Relaxed structures from a DFT study of these cases:
- a Si dangling bond (backed by two C and one N) with added S near the interface of nitrided SiO2 on 4H-SiC(11-20)
- a Si dangling bond (backed by two C and one N) near the interface of nitrided SiO2 on 4H-SiC(11-20)

They can include metastable forms and reference structures, such as a clean host or a free molecule. Learned potentials proposed many of the starting structures, and made any amorphous part.

A periodic cell (C68H3N12O60SSi107, charge +1, net moment 2 μB), relaxed in HSE06:
251
Lattice="10.6618 0 0 0 10.0772 0 0.2082 1.0451 27.3764" pbc="T T T"
Si 2.635 0.163 0.615
C 2.716 2.138 0.566
Si 8.007 0.385 0.74
Si 9.949 5.41 0.714
Si 6.2 7.814 0.732
C 6.298 9.69 0.717
Si 0.999 2.924 0.769
Si 6.268 2.867 0.793
Si 4.594 5.293 0.796
Si 0.941 7.851 0.785
N 7.876 2.16 0.906
N 6.217 4.612 0.912
N 0.884 4.662 0.884
N 4.629 7.041 0.927
N 10.015 7.145 0.917
N 1.002 9.617 0.866
C 8.938 4.675 2.136
C 3.62 9.668 2.139
Si 0.081 0.233 2.199
Si 5.378 0.263 2.217
C 0.043 2.13 2.167
Si 3.595 2.758 2.227
Si 8.913 2.789 2.208
C 3.589 4.65 2.235
Si 1.835 5.298 2.243
Si 7.164 5.292 2.219
C 1.881 7.169 2.233
C 7.211 7.176 2.168
Si 3.655 7.76 2.227
Si 8.983 7.804 2.204
C 8.966 9.708 2.164
C 5.359 2.149 2.251
Si 2.724 0.224 3.727
Si 8.069 0.252 3.749
C 2.702 2.124 3.736
Si 9.827 5.293 3.747
Si 6.303 7.804 3.749
C 6.289 9.696 3.737
C 8.063 2.155 3.757
Si 0.933 2.765 3.764
Si 6.273 2.775 3.78
C 0.941 4.655 3.764
C 6.289 4.667 3.769
Si 4.502 5.284 3.782
C 4.522 7.183 3.777
C 9.837 7.192 3.76
Si 0.962 7.802 3.773
C 0.943 9.694 3.755
Si 0.062 0.244 5.3
Si 5.397 0.245 5.285
C 0.051 2.139 5.286
C 5.384 2.14 5.293
Si 3.606 2.759 5.292
Si 8.941 2.77 5.304
C 3.609 4.648 5.298
C 8.943 4.657 5.279
Si 1.834 5.283 5.306
Si 7.168 5.291 5.305
C 1.848 7.178 5.295
C 7.181 7.183 5.282
Si 3.625 7.804 5.305
Si 8.953 7.806 5.3
C 3.618 9.693 5.27
C 8.948 9.696 5.282
C 2.718 2.139 6.823
C 8.049 2.142 6.829
Si 0.944 2.764 6.832
Si 6.273 2.768 6.832
C 0.945 4.651 6.829
C 6.278 4.656 6.829
Si 4.502 5.284 6.837
Si 9.835 5.287 6.827
C 4.509 7.179 6.832
C 9.841 7.18 6.824
Si 0.954 7.803 6.832
Si 6.284 7.805 6.823
C 0.95 9.692 6.831
C 6.28 9.693 6.815
Si 2.725 10.322 6.823
Si 8.056 10.325 6.827
C 7.176 7.18 8.345
C 5.381 2.142 8.353
C 10.714 2.137 8.358
Si 3.607 2.764 8.37
Si 8.939 2.764 8.372
C 3.609 4.653 8.361
C 8.942 4.652 8.356
Si 1.835 5.284 8.367
Si 7.169 5.288 8.365
C 1.845 7.178 8.353
Si 3.619 7.804 8.37
Si 8.951 7.803 8.36
C 3.613 9.694 8.357
C 8.948 9.692 8.356
Si 5.389 10.325 8.353
Si 10.722 10.322 8.377
C 2.713 2.139 9.907
C 8.044 2.139 9.903
Si 0.935 2.758 9.903
Si 6.268 2.768 9.889
C 0.941 4.647 9.892
C 6.276 4.656 9.892
Si 4.503 5.286 9.896
Si 9.828 5.279 9.899
C 4.516 7.182 9.899
C 9.845 7.174 9.883
Si 0.96 7.799 9.89
Si 6.291 7.805 9.883
C 0.951 9.688 9.918
C 6.282 9.693 9.874
Si 2.726 10.32 9.907
Si 8.058 10.323 9.898
C 10.704 2.131 11.43
C 5.382 2.151 11.412
C 8.925 4.644 11.436
C 3.621 4.66 11.425
Si 1.837 5.271 11.424
Si 7.154 5.29 11.432
C 1.856 7.177 11.404
C 7.184 7.186 11.404
Si 3.635 7.802 11.444
Si 8.969 7.803 11.418
C 3.615 9.699 11.445
C 8.944 9.695 11.432
Si 5.401 10.327 11.407
Si 8.921 2.749 11.457
Si 3.594 2.768 11.451
Si 10.72 10.312 11.472
Si 9.847 5.287 12.946
C 9.895 7.173 12.941
C 6.298 9.695 12.94
C 2.666 2.147 13.023
C 8.02 2.129 13.027
Si 0.89 2.723 12.998
Si 6.252 2.774 12.967
C 0.931 4.627 12.961
C 6.267 4.664 13.004
Si 4.483 5.293 12.986
C 4.559 7.175 13.001
Si 1.001 7.792 12.958
Si 6.324 7.8 12.961
Si 2.708 10.34 12.992
Si 8.074 10.302 13
C 0.954 9.68 13.066
N 5.221 2.144 14.235
N 2.02 7.107 14.216
N 10.573 2.005 14.303
N 3.49 4.627 14.291
N 7.331 7.139 14.252
N 9.015 9.58 14.33
Si 1.883 5.375 14.392
Si 7.246 5.385 14.449
Si 8.94 7.818 14.416
Si 5.346 10.46 14.355
Si 8.994 2.77 14.519
Si 3.643 2.877 14.45
C 9.001 4.672 14.528
Si 3.591 7.825 14.462
C 3.651 9.69 14.464
Si 10.599 10.333 14.55
H 3.143 10.046 15.369
O 6.339 10.12 15.571
O 0.917 5.164 15.706
O 9.644 7.113 15.725
H 8.417 2.276 15.787
O 6.467 4.942 15.793
Si 9.981 5.507 15.895
O 4.175 7.321 15.889
O 3.144 2.526 15.975
O 0.44 9.91 16.07
O 4.157 4.677 17.103
Si 6.379 10.008 17.15
Si 5.736 5.049 17.21
Si 3.335 3.321 17.39
O 9.539 5.066 17.389
Si 4.626 7.589 17.412
O 5.12 9.113 17.607
O 7.75 9.318 17.581
Si 0.526 9.975 17.701
O 6.407 1.401 17.767
O 5.825 6.56 17.755
O 0.397 1.442 18.121
O 1.904 3.575 18.066
O 6.403 3.993 18.227
O 1.939 9.426 18.264
O 3.411 7.327 18.442
O 4.217 2.501 18.482
O 10.064 9.156 18.548
Si 5.822 2.563 18.689
Si 0.944 2.666 18.994
Si 9.867 5.024 18.965
Si 8.515 9.278 18.991
O 0.423 6.047 19.299
Si 2.735 8.494 19.323
O 10.322 3.543 19.423
O 7.896 8.019 19.791
O 8.618 5.486 19.9
O 8.246 10.58 19.926
O 3.938 9.287 20.052
O 6.285 2.325 20.203
O 1.803 2.17 20.271
O 1.782 7.898 20.493
Si 0.652 6.783 20.721
Si 8.431 6.859 20.756
Si 7.187 1.201 20.932
O 9.897 7.384 21.238
O 6.131 10.15 21.449
Si 4.554 9.758 21.457
Si 2.35 1.825 21.726
O 3.72 1.003 21.833
O 1.026 5.695 21.875
O 7.465 6.625 22.026
O 8.046 1.965 22.082
O 1.162 0.998 22.471
O 4.308 8.569 22.526
O 2.691 3.15 22.609
O 9.685 4.093 22.694
O 6.996 4.224 22.918
Si 8.3 3.265 23.008
Si 0.187 5.152 23.141
Si 6.837 5.797 23.275
O 5.297 6.288 23.556
Si 4.92 7.863 23.831
O 10.208 6.347 23.997
O 6.381 8.482 24.074
Si 1.008 10.861 24.058
Si 2.359 3.393 24.16
O 1.256 4.561 24.208
O 10.122 10.736 24.439
O 8.49 2.738 24.538
O 1.892 9.617 24.538
O 7.706 5.969 24.654
O 1.633 2.091 24.805
O 7.518 10.478 25.008
O 3.614 3.739 25.098
Si 9.101 6.657 25.102
O 3.983 8.227 25.12
O 8.879 8.248 25.063
Si 8.835 1.295 25.157
Si 7.408 8.893 25.209
Si 2.84 9.182 25.768
S 10.53 3.626 26.453
Si 4.054 4.007 26.622
O 9.564 6.132 26.587
O 6.908 8.385 26.648
O 3.382 10.497 26.624
O 9.114 1.295 26.756
O 5.597 3.48 26.847
O 1.882 8.384 26.802
O 4.117 5.626 26.864
H 5.972 11.081 27.201

A periodic cell (C68H3N12O60SSi107, net moment 1 μB), relaxed in HSE06:
251
Lattice="10.6618 0 0 0 10.0772 0 0.2082 1.0451 27.3764" pbc="T T T"
Si 2.626 0.173 0.611
C 2.729 2.146 0.577
Si 0.967 2.91 0.7
Si 9.949 5.406 0.701
Si 6.208 7.817 0.724
C 6.279 9.687 0.735
Si 7.986 0.381 0.755
Si 6.267 2.852 0.807
Si 4.598 5.287 0.804
Si 0.942 7.849 0.805
N 7.848 2.132 0.937
N 6.217 4.603 0.923
N 0.885 4.668 0.886
N 4.64 7.036 0.926
N 10.026 7.149 0.95
N 1.005 9.609 0.881
C 8.939 4.669 2.139
C 3.613 9.666 2.143
Si 0.076 0.24 2.194
Si 5.367 0.266 2.225
C 0.045 2.131 2.167
Si 3.588 2.752 2.219
Si 8.914 2.778 2.192
C 3.587 4.648 2.241
Si 1.829 5.291 2.233
Si 7.17 5.287 2.217
C 1.89 7.165 2.247
C 7.213 7.174 2.168
Si 3.658 7.759 2.224
Si 8.987 7.804 2.209
C 8.961 9.705 2.177
C 5.348 2.149 2.267
Si 2.717 0.223 3.723
Si 8.069 0.254 3.749
C 2.696 2.123 3.74
Si 0.924 2.76 3.748
Si 9.826 5.287 3.74
Si 6.305 7.802 3.744
C 6.287 9.695 3.744
C 8.065 2.156 3.765
Si 6.274 2.772 3.779
C 0.94 4.652 3.767
C 6.289 4.665 3.775
Si 4.501 5.28 3.778
C 4.526 7.181 3.78
C 9.837 7.187 3.772
Si 0.963 7.8 3.773
C 0.938 9.692 3.76
Si 0.06 0.245 5.297
Si 5.395 0.243 5.283
C 0.05 2.138 5.291
C 5.382 2.138 5.3
Si 3.603 2.755 5.285
Si 8.94 2.767 5.301
C 3.608 4.646 5.301
C 8.942 4.655 5.284
Si 1.832 5.279 5.3
Si 7.169 5.288 5.302
C 1.848 7.175 5.302
C 7.181 7.182 5.286
Si 3.625 7.802 5.301
Si 8.954 7.804 5.3
C 3.615 9.691 5.273
C 8.946 9.694 5.289
C 2.717 2.137 6.826
C 8.048 2.141 6.835
Si 0.942 2.761 6.827
Si 6.272 2.765 6.83
C 0.945 4.65 6.832
C 6.277 4.654 6.834
Si 4.501 5.281 6.833
Si 9.834 5.285 6.824
C 4.509 7.177 6.835
C 9.842 7.178 6.83
Si 0.955 7.801 6.83
Si 6.284 7.803 6.819
C 0.949 9.69 6.835
C 6.279 9.691 6.819
Si 2.723 10.321 6.82
Si 8.055 10.324 6.826
C 7.176 7.178 8.348
C 5.381 2.14 8.357
C 10.714 2.136 8.362
Si 3.606 2.762 8.367
Si 8.938 2.762 8.37
C 3.609 4.651 8.364
C 8.941 4.65 8.36
Si 1.834 5.282 8.363
Si 7.168 5.286 8.363
C 1.845 7.176 8.357
Si 3.619 7.802 8.367
Si 8.951 7.801 8.359
C 3.612 9.692 8.36
C 8.947 9.69 8.361
Si 5.389 10.324 8.351
Si 10.722 10.32 8.375
C 2.712 2.137 9.909
C 8.043 2.138 9.907
Si 0.934 2.756 9.901
Si 6.268 2.766 9.888
C 0.941 4.645 9.895
C 6.276 4.655 9.896
Si 4.502 5.284 9.894
Si 9.827 5.278 9.898
C 4.516 7.181 9.901
C 9.845 7.173 9.886
Si 0.96 7.797 9.888
Si 6.291 7.804 9.881
C 0.95 9.687 9.921
C 6.282 9.691 9.877
Si 2.725 10.319 9.905
Si 8.058 10.322 9.897
C 5.382 2.15 11.415
C 10.704 2.13 11.433
Si 3.594 2.767 11.449
C 8.925 4.642 11.439
C 3.621 4.659 11.427
Si 1.836 5.27 11.422
Si 7.154 5.288 11.432
C 1.856 7.176 11.406
C 7.184 7.184 11.406
Si 3.635 7.801 11.441
Si 8.969 7.802 11.417
C 3.615 9.698 11.447
C 8.944 9.694 11.434
Si 5.401 10.326 11.406
Si 8.921 2.748 11.456
Si 10.72 10.311 11.47
Si 9.846 5.286 12.946
C 9.895 7.172 12.943
C 6.298 9.694 12.941
C 2.665 2.146 13.025
C 8.02 2.128 13.03
Si 0.89 2.721 12.997
Si 6.251 2.772 12.967
C 0.931 4.625 12.963
C 6.267 4.663 13.007
Si 4.482 5.291 12.984
C 4.56 7.174 13.002
Si 1.001 7.791 12.958
Si 6.325 7.799 12.961
Si 2.708 10.339 12.991
Si 8.075 10.3 13
C 0.954 9.679 13.067
N 5.221 2.143 14.237
N 2.02 7.106 14.217
N 10.574 2.004 14.306
N 3.489 4.627 14.292
N 7.331 7.139 14.254
N 9.015 9.579 14.332
Si 3.642 2.876 14.45
Si 1.883 5.374 14.391
Si 8.941 7.818 14.416
Si 5.346 10.459 14.354
Si 8.995 2.768 14.52
C 9.001 4.671 14.531
Si 7.246 5.384 14.451
Si 3.592 7.824 14.46
C 3.651 9.689 14.464
Si 10.6 10.331 14.552
H 3.143 10.044 15.369
O 6.337 10.116 15.57
O 0.917 5.165 15.706
O 9.644 7.114 15.726
H 8.419 2.276 15.789
O 6.47 4.944 15.798
Si 9.981 5.508 15.898
O 4.177 7.321 15.888
O 3.143 2.526 15.976
O 0.444 9.906 16.07
O 4.154 4.678 17.099
Si 5.733 5.049 17.212
Si 6.375 10.011 17.151
Si 3.33 3.324 17.39
O 9.541 5.071 17.392
Si 4.62 7.59 17.413
O 5.118 9.113 17.605
O 7.749 9.332 17.584
Si 0.527 9.977 17.704
O 6.392 1.408 17.757
O 5.819 6.561 17.758
O 0.4 1.448 18.109
O 1.897 3.581 18.058
O 6.396 3.994 18.231
O 1.937 9.425 18.272
O 3.399 7.325 18.434
O 4.209 2.506 18.484
O 10.061 9.163 18.546
Si 5.814 2.562 18.694
Si 0.942 2.67 18.993
Si 9.865 5.027 18.972
Si 8.513 9.287 18.997
O 0.422 6.043 19.312
Si 2.73 8.486 19.331
O 10.314 3.541 19.414
O 7.894 8.023 19.782
O 8.611 5.493 19.893
O 8.248 10.59 19.93
O 3.944 9.265 20.051
O 6.279 2.317 20.202
O 1.805 2.174 20.258
O 1.777 7.888 20.497
Si 0.644 6.776 20.741
Si 8.423 6.864 20.757
Si 7.186 1.202 20.945
O 9.888 7.392 21.234
O 6.137 10.134 21.438
Si 4.557 9.755 21.456
Si 2.369 1.837 21.717
O 3.744 1.019 21.791
O 1.008 5.694 21.893
O 7.444 6.637 22.012
O 8.031 1.977 22.089
O 1.195 0.98 22.447
O 4.288 8.582 22.533
O 2.734 3.176 22.562
O 9.666 4.097 22.679
O 6.981 4.239 22.907
Si 8.285 3.278 23.027
Si 0.181 5.127 23.167
Si 6.825 5.811 23.275
O 5.285 6.305 23.544
Si 4.903 7.874 23.842
O 10.217 6.318 24.032
Si 1.053 10.854 24.045
Si 2.419 3.383 24.134
O 6.349 8.514 24.078
O 1.262 4.494 24.182
O 10.167 10.834 24.44
O 1.847 9.552 24.539
O 8.465 2.773 24.555
O 7.695 5.993 24.639
O 1.842 2.007 24.73
O 7.55 10.511 24.921
O 8.871 8.276 24.958
O 3.65 3.788 25.082
Si 9.089 6.685 25.106
O 3.962 8.217 25.126
Si 8.859 1.337 25.171
Si 7.42 8.938 25.173
Si 2.813 9.168 25.776
S 10.611 3.531 26.456
Si 4.056 4.008 26.628
O 9.473 6.277 26.614
O 6.946 8.441 26.631
O 3.365 10.482 26.625
O 9.056 1.222 26.769
O 1.877 8.368 26.823
O 5.599 3.477 26.855
O 4.125 5.629 26.87
H 5.96 11.08 27.215

A periodic cell (C68H3N12O60SSi107, charge -1), relaxed in HSE06:
251
Lattice="10.6618 0 0 0 10.0772 0 0.2082 1.0451 27.3764" pbc="T T T"
Si 2.617 0.18 0.617
C 2.722 2.132 0.589
Si 0.903 2.881 0.618
Si 9.959 5.381 0.693
Si 6.208 7.811 0.724
Si 7.977 0.363 0.768
Si 6.259 2.83 0.822
Si 4.594 5.27 0.813
Si 0.94 7.841 0.814
C 6.265 9.675 0.757
N 6.213 4.585 0.934
N 0.884 4.662 0.903
N 4.642 7.022 0.931
N 1.006 9.596 0.896
N 7.82 2.098 0.967
N 10.031 7.136 0.964
C 8.937 4.655 2.139
Si 0.072 0.247 2.193
Si 5.356 0.259 2.235
C 0.057 2.127 2.19
Si 3.57 2.738 2.217
Si 8.93 2.759 2.17
Si 1.82 5.273 2.232
Si 7.174 5.272 2.216
C 7.213 7.162 2.171
Si 3.656 7.749 2.225
Si 8.99 7.793 2.209
C 3.607 9.654 2.154
C 8.96 9.692 2.191
C 5.333 2.14 2.286
C 3.583 4.636 2.252
C 1.891 7.152 2.256
Si 2.711 0.214 3.725
Si 8.069 0.249 3.75
Si 0.917 2.746 3.747
Si 9.826 5.272 3.734
Si 6.304 7.792 3.742
C 2.691 2.112 3.753
C 8.066 2.149 3.769
Si 6.275 2.761 3.78
C 0.938 4.641 3.781
C 6.288 4.655 3.782
Si 4.499 5.268 3.777
C 4.526 7.17 3.786
C 9.836 7.174 3.78
Si 0.962 7.79 3.773
C 0.933 9.68 3.768
C 6.285 9.685 3.754
Si 0.058 0.238 5.297
Si 5.393 0.235 5.285
C 0.049 2.13 5.307
C 5.381 2.129 5.309
Si 3.6 2.745 5.284
Si 8.94 2.756 5.298
C 3.607 4.636 5.309
C 8.941 4.646 5.29
Si 1.829 5.269 5.299
Si 7.169 5.278 5.301
C 1.848 7.166 5.309
C 7.181 7.172 5.292
Si 3.624 7.793 5.3
Si 8.954 7.796 5.299
C 3.614 9.681 5.281
C 8.944 9.685 5.298
C 2.716 2.129 6.834
C 8.046 2.133 6.842
Si 0.94 2.753 6.829
Si 6.271 2.757 6.831
C 0.944 4.642 6.841
C 6.276 4.646 6.84
Si 4.5 5.273 6.832
Si 9.834 5.276 6.822
C 4.509 7.169 6.84
C 9.841 7.17 6.837
Si 0.954 7.793 6.83
Si 6.284 7.795 6.818
C 0.948 9.682 6.843
C 6.278 9.683 6.826
Si 2.722 10.313 6.82
Si 8.054 10.317 6.825
C 5.379 2.134 8.364
C 10.712 2.129 8.371
Si 3.604 2.755 8.367
Si 8.937 2.754 8.37
C 3.608 4.645 8.37
C 8.941 4.643 8.365
Si 1.833 5.275 8.363
Si 7.168 5.279 8.362
C 1.845 7.169 8.363
C 7.176 7.171 8.353
Si 3.618 7.796 8.365
Si 8.951 7.794 8.358
C 3.611 9.685 8.366
C 8.946 9.684 8.367
Si 5.388 10.317 8.351
Si 10.721 10.314 8.375
C 2.711 2.132 9.916
C 8.041 2.133 9.913
Si 0.932 2.751 9.903
Si 6.266 2.76 9.889
C 0.94 4.64 9.9
C 6.275 4.649 9.9
Si 4.501 5.278 9.894
Si 9.826 5.272 9.897
C 4.515 7.175 9.904
C 9.844 7.167 9.891
Si 0.959 7.792 9.889
Si 6.29 7.798 9.88
C 0.949 9.681 9.927
C 6.28 9.686 9.882
Si 2.724 10.314 9.906
Si 8.057 10.316 9.897
C 5.381 2.145 11.419
C 10.702 2.126 11.438
C 8.924 4.638 11.442
C 3.62 4.654 11.43
Si 1.835 5.265 11.423
Si 7.153 5.284 11.432
C 1.855 7.172 11.41
C 7.184 7.18 11.409
Si 3.635 7.796 11.44
Si 8.969 7.797 11.418
C 8.943 9.689 11.439
Si 5.4 10.321 11.405
Si 8.919 2.743 11.457
Si 3.592 2.762 11.45
C 3.614 9.694 11.451
Si 10.719 10.306 11.472
Si 9.845 5.282 12.945
C 9.895 7.168 12.946
C 6.297 9.69 12.942
C 2.663 2.142 13.03
C 8.017 2.124 13.033
Si 0.888 2.718 12.999
Si 6.249 2.769 12.968
C 0.93 4.623 12.966
C 6.265 4.659 13.01
Si 4.48 5.287 12.985
C 4.559 7.169 13.001
Si 1.001 7.787 12.96
Si 6.324 7.795 12.96
Si 2.707 10.335 12.992
Si 8.074 10.297 13.001
C 0.953 9.676 13.074
N 5.218 2.141 14.24
N 2.021 7.104 14.222
N 10.571 2.004 14.31
N 3.487 4.624 14.295
N 7.33 7.137 14.256
N 9.015 9.576 14.336
Si 1.88 5.372 14.393
Si 8.94 7.815 14.416
Si 5.346 10.457 14.352
Si 8.992 2.767 14.521
Si 3.639 2.873 14.453
C 8.998 4.669 14.529
Si 7.244 5.381 14.452
Si 3.594 7.819 14.456
C 3.651 9.685 14.466
Si 10.6 10.331 14.557
H 3.144 10.037 15.372
O 6.344 10.125 15.565
O 0.912 5.164 15.708
O 9.642 7.112 15.727
H 8.418 2.277 15.792
O 6.473 4.944 15.803
Si 9.975 5.504 15.897
O 4.195 7.315 15.875
O 3.144 2.524 15.98
O 0.443 9.921 16.078
O 4.156 4.677 17.097
Si 6.383 10.021 17.145
Si 5.733 5.048 17.217
Si 3.329 3.325 17.395
O 9.52 5.061 17.383
Si 4.623 7.592 17.404
O 5.132 9.111 17.59
O 7.769 9.364 17.572
Si 0.531 10.002 17.714
O 6.381 1.417 17.751
O 5.815 6.56 17.763
O 0.39 1.473 18.118
O 1.898 3.592 18.058
O 6.394 3.995 18.237
O 1.951 9.465 18.272
O 3.381 7.338 18.398
O 4.207 2.511 18.491
O 10.068 9.179 18.55
Si 5.812 2.564 18.704
Si 0.943 2.691 19.007
Si 9.856 5.055 18.964
Si 8.516 9.304 18.996
O 0.393 6.106 19.256
Si 2.739 8.502 19.318
O 10.325 3.579 19.42
O 7.864 8.037 19.749
O 8.607 5.519 19.89
O 8.255 10.603 19.931
O 3.985 9.228 20.033
O 6.282 2.316 20.206
O 1.806 2.19 20.263
O 1.769 7.918 20.47
Si 0.614 6.823 20.699
Si 8.406 6.897 20.746
Si 7.198 1.211 20.961
O 9.867 7.467 21.184
Si 4.574 9.738 21.447
O 6.153 10.133 21.436
O 3.745 0.994 21.739
Si 2.384 1.838 21.722
O 0.942 5.716 21.816
O 7.439 6.669 22.002
O 8.043 1.995 22.09
O 1.205 0.987 22.446
O 4.297 8.575 22.526
O 2.808 3.154 22.556
O 9.699 4.081 22.706
O 7.006 4.263 22.876
Si 8.3 3.291 23.048
Si 0.204 5.147 23.153
Si 6.835 5.827 23.271
O 5.294 6.316 23.542
Si 4.906 7.883 23.852
O 10.22 6.333 24.01
Si 2.455 3.421 24.124
O 1.408 4.615 24.05
O 6.343 8.535 24.09
Si 1.053 10.896 24.054
O 10.168 10.885 24.437
O 8.422 2.794 24.575
O 7.704 6.004 24.627
O 1.837 9.586 24.551
O 1.853 2.05 24.703
O 8.872 8.286 24.926
O 7.574 10.534 24.883
O 3.692 3.777 25.083
Si 9.101 6.696 25.098
O 3.946 8.227 25.118
Si 8.873 1.377 25.207
Si 7.436 8.97 25.166
Si 2.802 9.18 25.782
S 10.617 3.591 26.417
Si 4.045 3.989 26.644
O 9.447 6.331 26.617
O 6.957 8.467 26.625
O 3.363 10.485 26.632
O 9.014 1.121 26.79
O 1.875 8.37 26.827
O 5.593 3.462 26.873
O 4.124 5.615 26.88
H 5.953 11.07 27.233
